{"compound": "thermal ALD of Rh on Rh(111) from Rh(C2H4)2(acac), then chd", "system": "doses: 10 Pa for 2 s then 100 Pa for 10 s, with 5 s purges, acac: acetylacetonate, chd: 1,3-cyclohexadiene", "method": "a mean-field microkinetic model on optB88-vdW//rev-vdW-DF2 (worse than guessing on published processes)", "remark": "this model missed its lab check; the model has no sink for the precursor's carbon, so any that stays limits growth; no growth of Rh, with solid C favoured; that may be false, as this functional puts deposition too far uphill; not yet steady", "net Rh growth per cycle at 100 °C [atoms/nm²]": 0.089}